Relaxed structures from a DFT study of these cases:
- a 2-atom Fe cluster on TiN(111), with a full layer of F in the places of the next N
- a single Fe adatom on TiN(111), with a full layer of F in the places of the next N
- a 3-atom Fe cluster on TiN(111), with a full layer of F in the places of the next N
- a 4-atom Fe cluster on TiN(111), with a full layer of F in the places of the next N
- a 5-atom Fe cluster on TiN(111), with a full layer of F in the places of the next N
- a 6-atom Fe cluster on TiN(111), with a full layer of F in the places of the next N

They can include metastable forms and reference structures, such as a clean host or a free molecule. Learned potentials proposed many of the starting structures, and made any amorphous part.

A slab (F12Fe3N36O12Ti48, net moment 9.4 μB), relaxed in r2SCAN+rVV10 with the first 48 atoms held:
111
Lattice="10.3475 0 0 -5.1737 8.9612 0 0 0 27.9" pbc="T T F"
O 1.725 0 2
O 6.898 0 2
O -0.862 1.494 2
O 4.311 1.494 2
O 1.725 2.987 2
O 6.898 2.987 2
O -0.862 4.481 2
O 4.311 4.481 2
O -3.449 5.974 2
O 1.725 5.974 2
O -0.862 7.468 2
O 4.311 7.468 2
Ti 3.449 0 2.95
Ti 8.623 0 2.95
Ti 0.862 1.494 2.95
Ti 6.036 1.494 2.95
Ti -1.725 2.987 2.95
Ti 3.449 2.987 2.95
Ti 0.862 4.481 2.95
Ti 6.036 4.481 2.95
Ti -1.725 5.974 2.95
Ti 3.449 5.974 2.95
Ti -4.312 7.468 2.95
Ti 0.862 7.468 2.95
N 0 0 4.17
N 5.174 0 4.17
N 2.587 1.494 4.17
N 7.761 1.494 4.17
N 0 2.987 4.17
N 5.174 2.987 4.17
N -2.587 4.481 4.17
N 2.587 4.481 4.17
N 0 5.974 4.17
N 5.174 5.974 4.17
N -2.587 7.468 4.17
N 2.587 7.468 4.17
Ti 1.725 0 5.389
Ti 6.898 0 5.389
Ti -0.862 1.494 5.389
Ti 4.311 1.494 5.389
Ti 1.725 2.987 5.389
Ti 6.898 2.987 5.389
Ti -0.862 4.481 5.389
Ti 4.311 4.481 5.389
Ti -3.449 5.974 5.389
Ti 1.725 5.974 5.389
Ti -0.862 7.468 5.389
Ti 4.311 7.468 5.389
N 3.454 0 6.625
N 8.624 0.003 6.634
N 0.862 1.497 6.624
N 6.035 1.492 6.624
N -1.72 2.987 6.624
N 3.451 2.989 6.634
N 0.862 4.479 6.621
N 6.035 4.484 6.624
N -1.724 5.975 6.634
N 3.453 5.976 6.623
N 0.86 7.473 6.625
N 6.035 7.467 6.621
Ti 5.174 0.007 7.872
Ti 2.589 1.484 7.874
Ti 7.754 1.503 7.873
Ti 0.003 2.991 7.868
Ti 5.185 2.984 7.871
Ti 2.584 4.491 7.869
Ti 7.758 4.47 7.869
Ti 0.01 5.973 7.871
Ti 5.173 5.978 7.869
Ti -2.593 7.476 7.871
Ti 2.581 7.463 7.87
Ti -5.163 8.96 7.87
N 1.716 0.001 9.018
N 6.901 2.992 9.026
N 1.73 5.963 9.014
N 6.879 0.007 9.116
N -0.856 1.506 9.108
N 4.321 1.48 9.121
N 1.711 2.99 9.1
N -0.853 4.469 9.1
N 4.318 4.496 9.109
N 6.886 5.978 9.098
N -0.854 7.481 9.115
N 4.321 7.457 9.101
Ti 3.36 0 10.166
Ti 0.896 1.443 10.18
Ti 6.081 1.557 10.165
Ti 3.431 2.99 10.158
Ti 8.567 2.998 10.178
Ti 0.888 4.534 10.178
Ti 6.078 4.452 10.165
Ti -1.725 5.965 10.171
Ti 3.387 5.986 10.179
Ti 0.913 7.388 10.163
Ti -4.284 7.524 10.179
Ti 3.454 8.953 10.17
F 0.003 2.99 11.371
F 5.176 5.973 11.377
F 10.327 0.004 11.461
F 2.613 1.516 11.477
F 7.772 1.478 11.465
F -2.587 4.499 11.479
F 2.608 4.459 11.464
F -0.016 5.989 11.469
F -2.566 7.458 11.466
F 2.58 7.495 11.483
F 0.001 8.897 11.473
F 5.142 3.069 11.579
Fe 5.303 0.313 13.497
Fe 5.207 2.54 13.575
Fe 5.382 1.364 15.433

A slab (F12Fe3N36O12Ti48, net moment 5.8 μB), relaxed in r2SCAN+rVV10 with the first 48 atoms held:
111
Lattice="10.3475 0 0 -5.1737 8.9612 0 0 0 27.9" pbc="T T F"
O 1.725 0 2
O 6.898 0 2
O -0.862 1.494 2
O 4.311 1.494 2
O 1.725 2.987 2
O 6.898 2.987 2
O -0.862 4.481 2
O 4.311 4.481 2
O -3.449 5.974 2
O 1.725 5.974 2
O -0.862 7.468 2
O 4.311 7.468 2
Ti 3.449 0 2.95
Ti 8.623 0 2.95
Ti 0.862 1.494 2.95
Ti 6.036 1.494 2.95
Ti -1.725 2.987 2.95
Ti 3.449 2.987 2.95
Ti 0.862 4.481 2.95
Ti 6.036 4.481 2.95
Ti -1.725 5.974 2.95
Ti 3.449 5.974 2.95
Ti -4.312 7.468 2.95
Ti 0.862 7.468 2.95
N 0 0 4.17
N 5.174 0 4.17
N 2.587 1.494 4.17
N 7.761 1.494 4.17
N 0 2.987 4.17
N 5.174 2.987 4.17
N -2.587 4.481 4.17
N 2.587 4.481 4.17
N 0 5.974 4.17
N 5.174 5.974 4.17
N -2.587 7.468 4.17
N 2.587 7.468 4.17
Ti 1.725 0 5.389
Ti 6.898 0 5.389
Ti -0.862 1.494 5.389
Ti 4.311 1.494 5.389
Ti 1.725 2.987 5.389
Ti 6.898 2.987 5.389
Ti -0.862 4.481 5.389
Ti 4.311 4.481 5.389
Ti -3.449 5.974 5.389
Ti 1.725 5.974 5.389
Ti -0.862 7.468 5.389
Ti 4.311 7.468 5.389
N 3.442 -0.001 6.619
N 8.628 0.009 6.622
N 0.852 1.494 6.622
N 6.036 1.494 6.615
N -1.719 2.978 6.622
N 3.442 2.988 6.619
N 0.863 4.481 6.615
N 6.039 4.474 6.619
N -1.72 5.968 6.619
N 3.453 5.98 6.619
N -4.311 7.467 6.615
N 0.865 7.474 6.619
Ti 2.573 1.494 7.846
Ti -2.58 4.469 7.846
Ti 2.593 7.479 7.847
Ti 5.16 0.019 7.854
Ti 7.736 1.494 7.875
Ti 0.012 3.008 7.875
Ti 5.16 2.968 7.854
Ti 2.577 4.502 7.854
Ti 0.023 5.976 7.854
Ti 5.197 5.972 7.854
Ti -2.597 7.447 7.855
Ti -5.162 8.94 7.875
N -0.862 1.494 9.048
N 4.311 4.481 9.044
N -0.862 7.468 9.044
N 6.894 0.02 9.085
N 4.376 1.494 9.1
N 1.709 3.002 9.085
N 6.894 2.967 9.085
N -0.842 4.475 9.085
N 1.692 5.919 9.1
N -3.481 6.03 9.1
N 4.331 7.474 9.085
N -3.465 8.947 9.085
Ti 3.438 0.02 10.115
Ti 3.438 2.967 10.115
Ti 6.059 4.481 10.115
Ti -1.736 5.955 10.115
Ti 3.438 5.993 10.115
Ti 0.884 7.468 10.115
Ti 8.642 0.033 10.224
Ti 0.824 1.494 10.224
Ti -1.706 2.954 10.224
Ti 6.147 1.493 10.379
Ti 0.807 4.385 10.379
Ti -4.367 7.564 10.379
F 5.08 3.12 11.325
F 2.75 4.495 11.325
F 5.105 5.826 11.325
F -0.069 6.122 11.325
F -2.425 7.454 11.325
F -0.094 8.828 11.325
F 2.687 1.494 11.397
F -2.637 4.567 11.396
F 2.537 7.381 11.396
Fe -0.206 0.36 12.261
Fe 8.176 1.493 12.261
Fe -0.208 2.63 12.261
F 6.376 1.495 12.48
F 0.694 4.187 12.48
F 5.865 7.762 12.48

A slab (F12Fe3N36O12Ti48, net moment 9.1 μB), relaxed in RPBE with the first 48 atoms held:
111
Lattice="10.3475 0 0 -5.1737 8.9612 0 0 0 27.9" pbc="T T F"
O 1.725 0 2
O 6.898 0 2
O -0.862 1.494 2
O 4.311 1.494 2
O 1.725 2.987 2
O 6.898 2.987 2
O -0.862 4.481 2
O 4.311 4.481 2
O -3.449 5.974 2
O 1.725 5.974 2
O -0.862 7.468 2
O 4.311 7.468 2
Ti 3.449 0 2.95
Ti 8.623 0 2.95
Ti 0.862 1.494 2.95
Ti 6.036 1.494 2.95
Ti -1.725 2.987 2.95
Ti 3.449 2.987 2.95
Ti 0.862 4.481 2.95
Ti 6.036 4.481 2.95
Ti -1.725 5.974 2.95
Ti 3.449 5.974 2.95
Ti -4.312 7.468 2.95
Ti 0.862 7.468 2.95
N 0 0 4.17
N 5.174 0 4.17
N 2.587 1.494 4.17
N 7.761 1.494 4.17
N 0 2.987 4.17
N 5.174 2.987 4.17
N -2.587 4.481 4.17
N 2.587 4.481 4.17
N 0 5.974 4.17
N 5.174 5.974 4.17
N -2.587 7.468 4.17
N 2.587 7.468 4.17
Ti 1.725 0 5.389
Ti 6.898 0 5.389
Ti -0.862 1.494 5.389
Ti 4.311 1.494 5.389
Ti 1.725 2.987 5.389
Ti 6.898 2.987 5.389
Ti -0.862 4.481 5.389
Ti 4.311 4.481 5.389
Ti -3.449 5.974 5.389
Ti 1.725 5.974 5.389
Ti -0.862 7.468 5.389
Ti 4.311 7.468 5.389
N 3.449 0 6.67
N 8.627 0 6.659
N 0.861 1.491 6.658
N 6.034 1.498 6.659
N -1.724 2.987 6.67
N 3.453 2.987 6.658
N 0.861 4.484 6.658
N 6.034 4.477 6.659
N -1.72 5.975 6.659
N 3.449 5.974 6.67
N -4.314 7.471 6.659
N 0.86 7.465 6.659
Ti 0.001 0.002 7.926
Ti 5.187 0.001 7.918
Ti 2.582 1.503 7.918
Ti 7.754 1.482 7.918
Ti 0.011 2.987 7.918
Ti 5.172 2.987 7.926
Ti -2.593 4.493 7.918
Ti 2.582 4.472 7.919
Ti 0.001 5.973 7.925
Ti 5.187 5.974 7.918
Ti -2.594 7.456 7.918
Ti 2.58 7.479 7.918
N 6.898 0 9.087
N 1.725 2.987 9.082
N -3.449 5.974 9.087
N 1.708 0.008 9.194
N -0.848 1.483 9.194
N 4.314 1.512 9.194
N 6.885 2.987 9.184
N -0.848 4.491 9.194
N 4.313 4.463 9.194
N 1.708 5.967 9.194
N -0.855 7.456 9.184
N 4.318 7.48 9.184
Ti 8.547 0.002 10.278
Ti 6.073 1.427 10.278
Ti 0.899 1.557 10.285
Ti 3.377 2.987 10.285
Ti 8.614 2.987 10.268
Ti 0.899 4.418 10.285
Ti 6.073 4.548 10.278
Ti -1.8 5.973 10.278
Ti 3.454 5.982 10.268
Ti -4.272 7.403 10.278
Ti 0.902 7.533 10.278
Ti -1.72 8.954 10.268
F 0.004 0.007 11.523
F 5.166 2.987 11.523
F 0.004 5.968 11.523
F 7.768 1.514 11.632
F 7.768 4.461 11.632
F 5.153 5.978 11.632
F -2.573 7.485 11.632
F 2.601 7.452 11.632
F -0.021 8.958 11.632
F 2.633 1.415 11.756
F -0.091 2.987 11.756
F 2.633 4.56 11.756
Fe 2.373 1.866 13.941
Fe 0.429 2.988 13.941
Fe 2.373 4.11 13.942

A slab (F12Fe3N36O12Ti48, net moment 9 μB), relaxed in RPBE with the first 48 atoms held:
111
Lattice="10.3475 0 0 -5.1737 8.9612 0 0 0 27.9" pbc="T T F"
O 1.725 0 2
O 6.898 0 2
O -0.862 1.494 2
O 4.311 1.494 2
O 1.725 2.987 2
O 6.898 2.987 2
O -0.862 4.481 2
O 4.311 4.481 2
O -3.449 5.974 2
O 1.725 5.974 2
O -0.862 7.468 2
O 4.311 7.468 2
Ti 3.449 0 2.95
Ti 8.623 0 2.95
Ti 0.862 1.494 2.95
Ti 6.036 1.494 2.95
Ti -1.725 2.987 2.95
Ti 3.449 2.987 2.95
Ti 0.862 4.481 2.95
Ti 6.036 4.481 2.95
Ti -1.725 5.974 2.95
Ti 3.449 5.974 2.95
Ti -4.312 7.468 2.95
Ti 0.862 7.468 2.95
N 0 0 4.17
N 5.174 0 4.17
N 2.587 1.494 4.17
N 7.761 1.494 4.17
N 0 2.987 4.17
N 5.174 2.987 4.17
N -2.587 4.481 4.17
N 2.587 4.481 4.17
N 0 5.974 4.17
N 5.174 5.974 4.17
N -2.587 7.468 4.17
N 2.587 7.468 4.17
Ti 1.725 0 5.389
Ti 6.898 0 5.389
Ti -0.862 1.494 5.389
Ti 4.311 1.494 5.389
Ti 1.725 2.987 5.389
Ti 6.898 2.987 5.389
Ti -0.862 4.481 5.389
Ti 4.311 4.481 5.389
Ti -3.449 5.974 5.389
Ti 1.725 5.974 5.389
Ti -0.862 7.468 5.389
Ti 4.311 7.468 5.389
N 3.447 0.003 6.658
N 0.866 1.494 6.659
N 6.036 1.494 6.669
N 3.447 2.986 6.659
N 8.621 2.989 6.658
N 0.862 4.48 6.669
N 6.04 4.481 6.659
N -1.727 5.971 6.658
N 3.448 5.978 6.658
N -4.311 7.468 6.668
N 0.866 7.468 6.659
N 3.448 8.958 6.659
Ti 10.341 0.009 7.919
Ti 2.592 1.493 7.924
Ti 7.773 1.492 7.92
Ti -0.009 2.978 7.921
Ti 5.165 2.997 7.92
Ti -2.583 4.478 7.927
Ti 2.597 4.486 7.923
Ti -0.009 5.985 7.916
Ti 5.166 5.964 7.918
Ti -2.576 7.468 7.922
Ti 2.587 7.468 7.929
Ti -0.009 8.953 7.92
N -0.862 1.494 9.095
N 4.312 4.481 9.096
N -0.864 7.468 9.094
N 1.739 0.01 9.187
N 4.299 1.495 9.184
N 1.729 2.98 9.186
N 6.904 2.995 9.183
N -0.876 4.479 9.183
N -3.433 5.965 9.189
N 1.725 5.989 9.19
N 4.298 7.468 9.18
N 1.724 8.946 9.194
Ti 8.661 0.056 10.276
Ti 0.793 1.489 10.278
Ti 6.035 1.508 10.267
Ti -1.688 2.929 10.279
Ti 3.487 3.043 10.277
Ti 0.857 4.473 10.269
Ti 5.969 4.483 10.278
Ti 3.489 5.92 10.276
Ti -1.687 6.027 10.28
Ti 0.802 7.459 10.277
Ti 6.028 7.469 10.271
Ti -1.693 8.908 10.278
F 2.594 1.49 11.527
F -2.581 4.484 11.527
F 2.574 7.465 11.53
F 7.734 1.489 11.627
F 0.012 3.006 11.629
F 5.185 2.97 11.632
F 2.559 4.484 11.621
F 5.182 5.989 11.621
F -2.599 7.467 11.624
F 5.181 8.946 11.623
F 5.188 0.067 11.786
F 0.003 5.916 11.798
Fe 0.121 6.375 13.901
Fe 0.178 8.618 13.899
Fe 0.359 7.49 15.821

A slab (F12Fe4N36O12Ti48, net moment 13.3 μB), relaxed in r2SCAN+rVV10 with the first 48 atoms held:
112
Lattice="10.3475 0 0 -5.1737 8.9612 0 0 0 27.9" pbc="T T F"
O 1.725 0 2
O 6.898 0 2
O -0.862 1.494 2
O 4.311 1.494 2
O 1.725 2.987 2
O 6.898 2.987 2
O -0.862 4.481 2
O 4.311 4.481 2
O -3.449 5.974 2
O 1.725 5.974 2
O -0.862 7.468 2
O 4.311 7.468 2
Ti 3.449 0 2.95
Ti 8.623 0 2.95
Ti 0.862 1.494 2.95
Ti 6.036 1.494 2.95
Ti -1.725 2.987 2.95
Ti 3.449 2.987 2.95
Ti 0.862 4.481 2.95
Ti 6.036 4.481 2.95
Ti -1.725 5.974 2.95
Ti 3.449 5.974 2.95
Ti -4.312 7.468 2.95
Ti 0.862 7.468 2.95
N 0 0 4.17
N 5.174 0 4.17
N 2.587 1.494 4.17
N 7.761 1.494 4.17
N 0 2.987 4.17
N 5.174 2.987 4.17
N -2.587 4.481 4.17
N 2.587 4.481 4.17
N 0 5.974 4.17
N 5.174 5.974 4.17
N -2.587 7.468 4.17
N 2.587 7.468 4.17
Ti 1.725 0 5.389
Ti 6.898 0 5.389
Ti -0.862 1.494 5.389
Ti 4.311 1.494 5.389
Ti 1.725 2.987 5.389
Ti 6.898 2.987 5.389
Ti -0.862 4.481 5.389
Ti 4.311 4.481 5.389
Ti -3.449 5.974 5.389
Ti 1.725 5.974 5.389
Ti -0.862 7.468 5.389
Ti 4.311 7.468 5.389
N 3.454 0.002 6.624
N 8.624 0.004 6.635
N 0.861 1.499 6.625
N 6.036 1.493 6.621
N -1.72 2.988 6.625
N 3.452 2.991 6.635
N 0.862 4.48 6.621
N 6.035 4.485 6.624
N -1.723 5.977 6.635
N 3.454 5.975 6.624
N -4.312 7.467 6.621
N 0.861 7.472 6.624
Ti 0.015 -0.001 7.87
Ti 5.178 0.008 7.869
Ti 2.582 1.483 7.868
Ti 7.751 1.507 7.871
Ti 0.003 2.994 7.87
Ti 5.19 2.985 7.871
Ti 2.578 4.492 7.87
Ti 7.754 4.47 7.868
Ti 0.016 5.971 7.869
Ti 5.178 5.981 7.868
Ti -2.597 7.481 7.869
Ti 2.58 7.457 7.867
N 1.723 -0.001 9.021
N 6.897 2.986 9.016
N 1.724 5.972 9.021
N 6.886 0.007 9.105
N -0.862 1.509 9.121
N 4.326 1.488 9.107
N 1.705 2.991 9.098
N -0.857 4.469 9.109
N 4.324 4.49 9.118
N 6.886 5.976 9.105
N -0.852 7.486 9.106
N 4.325 7.452 9.095
Ti 3.379 0.018 10.18
Ti 0.908 1.44 10.181
Ti 6.068 1.546 10.174
Ti 3.423 2.978 10.162
Ti 8.557 3.002 10.18
Ti 6.083 4.434 10.178
Ti 0.893 4.538 10.179
Ti -1.719 5.987 10.16
Ti 3.38 5.986 10.18
Ti 0.912 7.415 10.18
Ti -4.277 7.524 10.178
Ti 3.455 8.931 10.16
F 5.18 0.008 11.364
F -0.01 2.991 11.367
F 5.181 5.971 11.366
F 10.321 0.006 11.459
F 2.603 1.522 11.482
F 5.107 2.994 11.533
F 2.606 4.463 11.457
F -0.026 5.985 11.459
F -2.566 7.454 11.459
F 2.604 7.494 11.483
F 7.798 1.402 11.555
F -2.55 4.591 11.583
Fe 7.615 1.842 13.631
Fe 7.609 4.119 13.639
Fe 5.497 2.988 13.691
Fe 6.901 2.979 15.493

A slab (F12Fe4N36O12Ti48, net moment 13.3 μB), relaxed in r2SCAN+rVV10 with the first 48 atoms held:
112
Lattice="10.3475 0 0 -5.1737 8.9612 0 0 0 27.9" pbc="T T F"
O 1.725 0 2
O 6.898 0 2
O -0.862 1.494 2
O 4.311 1.494 2
O 1.725 2.987 2
O 6.898 2.987 2
O -0.862 4.481 2
O 4.311 4.481 2
O -3.449 5.974 2
O 1.725 5.974 2
O -0.862 7.468 2
O 4.311 7.468 2
Ti 3.449 0 2.95
Ti 8.623 0 2.95
Ti 0.862 1.494 2.95
Ti 6.036 1.494 2.95
Ti -1.725 2.987 2.95
Ti 3.449 2.987 2.95
Ti 0.862 4.481 2.95
Ti 6.036 4.481 2.95
Ti -1.725 5.974 2.95
Ti 3.449 5.974 2.95
Ti -4.312 7.468 2.95
Ti 0.862 7.468 2.95
N 0 0 4.17
N 5.174 0 4.17
N 2.587 1.494 4.17
N 7.761 1.494 4.17
N 0 2.987 4.17
N 5.174 2.987 4.17
N -2.587 4.481 4.17
N 2.587 4.481 4.17
N 0 5.974 4.17
N 5.174 5.974 4.17
N -2.587 7.468 4.17
N 2.587 7.468 4.17
Ti 1.725 0 5.389
Ti 6.898 0 5.389
Ti -0.862 1.494 5.389
Ti 4.311 1.494 5.389
Ti 1.725 2.987 5.389
Ti 6.898 2.987 5.389
Ti -0.862 4.481 5.389
Ti 4.311 4.481 5.389
Ti -3.449 5.974 5.389
Ti 1.725 5.974 5.389
Ti -0.862 7.468 5.389
Ti 4.311 7.468 5.389
N 3.449 0.005 6.625
N 0.868 1.494 6.622
N 6.037 1.497 6.635
N -1.727 2.991 6.624
N 3.448 2.988 6.62
N 0.864 4.485 6.635
N 6.04 4.482 6.622
N -1.724 5.974 6.62
N 3.447 5.981 6.626
N -4.309 7.471 6.634
N 0.868 7.469 6.627
N 3.448 8.958 6.621
Ti 10.338 0.009 7.869
Ti 2.592 1.504 7.868
Ti 7.773 1.486 7.87
Ti -0.006 2.978 7.862
Ti 5.163 2.997 7.867
Ti -2.582 4.487 7.868
Ti 2.598 4.483 7.872
Ti -0.009 5.987 7.873
Ti 5.169 5.965 7.866
Ti -2.572 7.465 7.868
Ti 2.587 7.476 7.874
Ti -0.004 8.951 7.87
N -0.858 1.5 9.007
N 4.313 4.471 9.01
N -0.868 7.466 9.019
N 1.734 0.012 9.114
N 4.297 1.499 9.105
N 1.737 2.973 9.095
N 6.905 3.004 9.111
N -0.877 4.485 9.104
N -3.438 5.964 9.097
N 1.728 5.992 9.139
N 4.294 7.473 9.111
N 1.732 8.945 9.12
Ti 8.669 0.083 10.168
Ti 0.79 1.51 10.181
Ti 6.036 1.501 10.162
Ti -1.675 2.932 10.18
Ti 3.481 3.045 10.18
Ti 0.86 4.444 10.16
Ti 5.961 4.503 10.182
Ti 3.516 5.903 10.172
Ti -1.711 6.03 10.171
Ti 0.779 7.489 10.183
Ti 6.032 7.453 10.172
Ti -1.687 8.911 10.177
F 2.59 1.495 11.361
F -2.585 4.485 11.36
F 2.634 7.493 11.445
F 7.737 1.498 11.464
F 0.014 3.017 11.491
F 5.194 2.972 11.457
F 2.556 4.499 11.462
F 5.18 6.003 11.492
F -2.608 7.475 11.465
F -5.164 8.947 11.457
F 5.181 0.087 11.566
F -0.035 5.862 11.562
Fe 0.28 6.282 13.586
Fe 2.287 7.374 13.56
Fe 0.139 8.572 13.701
Fe 0.962 7.32 15.463

A slab (F12Fe4N36O12Ti48, net moment 14.6 μB), relaxed in r2SCAN+rVV10 with the first 48 atoms held:
112
Lattice="10.3475 0 0 -5.1737 8.9612 0 0 0 27.9" pbc="T T F"
O 1.725 0 2
O 6.898 0 2
O -0.862 1.494 2
O 4.311 1.494 2
O 1.725 2.987 2
O 6.898 2.987 2
O -0.862 4.481 2
O 4.311 4.481 2
O -3.449 5.974 2
O 1.725 5.974 2
O -0.862 7.468 2
O 4.311 7.468 2
Ti 3.449 0 2.95
Ti 8.623 0 2.95
Ti 0.862 1.494 2.95
Ti 6.036 1.494 2.95
Ti -1.725 2.987 2.95
Ti 3.449 2.987 2.95
Ti 0.862 4.481 2.95
Ti 6.036 4.481 2.95
Ti -1.725 5.974 2.95
Ti 3.449 5.974 2.95
Ti -4.312 7.468 2.95
Ti 0.862 7.468 2.95
N 0 0 4.17
N 5.174 0 4.17
N 2.587 1.494 4.17
N 7.761 1.494 4.17
N 0 2.987 4.17
N 5.174 2.987 4.17
N -2.587 4.481 4.17
N 2.587 4.481 4.17
N 0 5.974 4.17
N 5.174 5.974 4.17
N -2.587 7.468 4.17
N 2.587 7.468 4.17
Ti 1.725 0 5.389
Ti 6.898 0 5.389
Ti -0.862 1.494 5.389
Ti 4.311 1.494 5.389
Ti 1.725 2.987 5.389
Ti 6.898 2.987 5.389
Ti -0.862 4.481 5.389
Ti 4.311 4.481 5.389
Ti -3.449 5.974 5.389
Ti 1.725 5.974 5.389
Ti -0.862 7.468 5.389
Ti 4.311 7.468 5.389
N 3.451 0.001 6.634
N 8.627 0.001 6.626
N 0.861 1.489 6.622
N 6.034 1.493 6.624
N -1.725 2.987 6.632
N 3.45 2.987 6.626
N 0.86 4.486 6.624
N 6.035 4.481 6.622
N -1.719 5.972 6.626
N 3.45 5.974 6.634
N 0.86 7.466 6.625
N 6.034 7.47 6.624
Ti 2.58 1.499 7.877
Ti 7.754 1.486 7.877
Ti 0.012 2.986 7.858
Ti 5.174 2.987 7.854
Ti 2.579 4.477 7.881
Ti 7.753 4.485 7.879
Ti 0.002 5.979 7.882
Ti 5.183 5.975 7.878
Ti -2.591 7.457 7.858
Ti 2.578 7.478 7.859
Ti -5.171 8.96 7.88
Ti 0.009 8.958 7.884
N 6.897 0.005 9.038
N 1.727 2.979 9.025
N 6.89 5.973 9.028
N 1.707 0.004 9.092
N 4.315 1.498 9.105
N 9.487 1.479 9.101
N 6.889 2.994 9.085
N -0.861 4.496 9.108
N 4.315 4.473 9.1
N 1.71 5.969 9.102
N -0.845 7.46 9.12
N 4.326 7.474 9.107
Ti 0.881 1.546 10.178
Ti 6.076 1.484 10.162
Ti 3.398 2.989 10.175
Ti 8.623 2.982 10.169
Ti 0.895 4.409 10.169
Ti 6.062 4.516 10.174
Ti -1.8 5.985 10.173
Ti 3.442 5.976 10.169
Ti -4.265 7.431 10.18
Ti 0.92 7.504 10.175
Ti -1.754 8.958 10.162
Ti 3.396 8.954 10.178
F 5.173 2.987 11.384
F -0.005 5.933 11.403
F 5.157 5.979 11.448
F -5.171 8.955 11.384
F 5.154 0.05 11.461
F 2.596 1.475 11.456
F 7.773 1.503 11.46
F -0.019 2.99 11.461
F -2.577 4.472 11.454
F 2.595 4.5 11.46
F -2.579 7.487 11.588
F 2.628 7.45 11.581
Fe 0.001 6.21 13.706
Fe 1.955 7.417 13.707
Fe -1.917 7.472 13.733
Fe 0.036 8.677 13.761

A slab (F12Fe4N36O12Ti48, net moment 14.6 μB), relaxed in r2SCAN+rVV10 with the first 48 atoms held:
112
Lattice="10.3475 0 0 -5.1737 8.9612 0 0 0 27.9" pbc="T T F"
O 1.725 0 2
O 6.898 0 2
O -0.862 1.494 2
O 4.311 1.494 2
O 1.725 2.987 2
O 6.898 2.987 2
O -0.862 4.481 2
O 4.311 4.481 2
O -3.449 5.974 2
O 1.725 5.974 2
O -0.862 7.468 2
O 4.311 7.468 2
Ti 3.449 0 2.95
Ti 8.623 0 2.95
Ti 0.862 1.494 2.95
Ti 6.036 1.494 2.95
Ti -1.725 2.987 2.95
Ti 3.449 2.987 2.95
Ti 0.862 4.481 2.95
Ti 6.036 4.481 2.95
Ti -1.725 5.974 2.95
Ti 3.449 5.974 2.95
Ti -4.312 7.468 2.95
Ti 0.862 7.468 2.95
N 0 0 4.17
N 5.174 0 4.17
N 2.587 1.494 4.17
N 7.761 1.494 4.17
N 0 2.987 4.17
N 5.174 2.987 4.17
N -2.587 4.481 4.17
N 2.587 4.481 4.17
N 0 5.974 4.17
N 5.174 5.974 4.17
N -2.587 7.468 4.17
N 2.587 7.468 4.17
Ti 1.725 0 5.389
Ti 6.898 0 5.389
Ti -0.862 1.494 5.389
Ti 4.311 1.494 5.389
Ti 1.725 2.987 5.389
Ti 6.898 2.987 5.389
Ti -0.862 4.481 5.389
Ti 4.311 4.481 5.389
Ti -3.449 5.974 5.389
Ti 1.725 5.974 5.389
Ti -0.862 7.468 5.389
Ti 4.311 7.468 5.389
N 3.452 0.001 6.625
N 8.623 -0.001 6.634
N 0.86 1.496 6.625
N 6.035 1.49 6.625
N -1.721 2.988 6.627
N 3.449 2.986 6.634
N 0.859 4.477 6.627
N 6.036 4.484 6.623
N -1.725 5.974 6.636
N 3.453 5.973 6.625
N 0.859 7.468 6.623
N 6.033 7.466 6.625
Ti 0.012 0.003 7.878
Ti 2.577 1.486 7.878
Ti 7.757 1.503 7.875
Ti 0.003 2.984 7.869
Ti 5.187 2.987 7.865
Ti 2.578 4.487 7.875
Ti 7.756 4.474 7.878
Ti 0.008 5.974 7.879
Ti 5.176 5.973 7.871
Ti -2.595 7.479 7.868
Ti 2.579 7.457 7.865
Ti 0.001 8.959 7.871
N 6.894 2.987 9.022
N 1.726 5.977 9.022
N -3.449 8.96 9.027
N -0.854 1.505 9.117
N 4.313 1.479 9.106
N 1.71 2.986 9.113
N -0.855 4.469 9.116
N 4.324 4.5 9.094
N 6.887 5.971 9.099
N -0.854 7.475 9.103
N 4.324 7.459 9.106
N 1.701 8.96 9.091
Ti 0.897 1.44 10.171
Ti 6.066 1.545 10.178
Ti 3.464 3.01 10.156
Ti 8.543 2.985 10.177
Ti 6.069 4.426 10.181
Ti 0.906 4.544 10.177
Ti -1.73 5.976 10.176
Ti 3.388 5.977 10.179
Ti 0.899 7.417 10.181
Ti -4.269 7.5 10.173
Ti -1.776 8.944 10.173
Ti 3.416 8.956 10.156
F 5.178 5.975 11.372
F -0.003 8.958 11.372
F 2.654 1.538 11.479
F 7.77 1.475 11.467
F -0.003 2.993 11.479
F 5.151 2.986 11.459
F -2.569 4.498 11.473
F 2.599 4.463 11.467
F -0.022 5.968 11.467
F 2.6 7.488 11.464
F 5.103 8.926 11.475
F -2.571 7.44 11.585
Fe 0.301 2.457 13.647
Fe 0.212 0.153 13.736
Fe 2.341 1.384 13.739
Fe -2.926 8.05 13.728
